Computed values

Calculations on Au1 Pt1 Ru1 V1 (Pmmm, #47) with r2SCAN meta-GGA (remark: doubtful) yield a largest V–ligand distance in the first coordination shell of 2.799 Å. With HSE06 hybrid DFT, we obtain for ScAlCO (P63mc) (-0.8% uniaxial strain along [1-100]) a theoretical E_g (direct) of 3.453 eV. Calculations on Ga1 In3 N5 Y1 (R3m, #160) with SOGGA yield a V/N of 15.0 Å³ per atom. With HSE06 hybrid DFT, we obtain for Cl2 Li1 Na1 (I-42d, #122) a theoretical bandgap energy of 6.58 eV.